First-principles data

Task: estimate the rev-vdW-DF2//r²SCAN+rVV10 result for the reaction SiH2Cl2(g) → SiH2Cl* + Cl* (dissociative adsorption) at two neighbouring top atoms (bare Si and bare Si) on otherwise H-covered Si(111) (1.15 nm² cell) (remark: r2SCAN+rVV10 missed its lab check on barriers).
Answer: energy barrier measured from the adsorbed state -0.10 eV, apparent barrier referenced to separated reactants -0.45 eV, reverse barrier 2.13 eV and overall activation energy, largest rise from any state to a later one 0.00 eV

Q: What does ωB97M-V//r²SCAN+rVV10 give for the reaction MoOCl3* + H2 → MoHOCl2* + HCl on model SiOCH (amorphous SiO2, methylated, Si-CH3: 2.8/nm², OH: 1.4/nm²) after the step MoOCl4 + O-H* → O-MoOCl3* + HCl (1.45 nm² supercell) (remark: not checked against measurements; one patch of a glass that a learned potential made; the reference surface relaxed to a lower form; the slab may have a lower form)?
A: The reaction barrier from the adsorbed state is 1.29 eV, the transition-state energy referenced to the reactants at infinite separation is 1.21 eV, the adsorbed-product state energy with respect to the isolated reactants is 0.30 eV, the reaction energy from the separated reactants to the separated products is 0.53 eV and the desorption energy of the gaseous by-product is 0.23 eV.